Computed values

formula, case, theory, remark, result
bare (100) face of copper, "bis(ethylcyclopentadienyl)ruthenium adsorbed on a full inhibitor layer of (dimethylamino)trimethylsilane (bound by SiMe3(NMe2) → SiC5H14N* + ½ H2; 2.0 per nm²), 1.01 nm² cell", r2SCAN+rVV10, crowded by its periodic images, "closest H···H contact between the adsorbed molecule and the inhibitor layer 2.28 Å; Δz of the precursor's Ru from the undisturbed layer's top heavy atom, positive above it 1.8 Å; net charge of the adsorbed molecule by Bader charge analysis 0.00 e"
bare (110) face of tungsten, "tris(methylcyclopentadienyl)yttrium adsorbed on a full inhibitor layer of aniline (bound by aniline → C6H6N* + ½ H2; 2.7 per nm²), 1.48 nm² cell", r2SCAN+rVV10, -, "closest H···H contact between the adsorbed molecule and the inhibitor layer 2.01 Å; Δz of the precursor's Y from the undisturbed layer's top heavy atom, positive above it 1.5 Å; net charge of the adsorbed molecule by Bader charge analysis 0.00 e"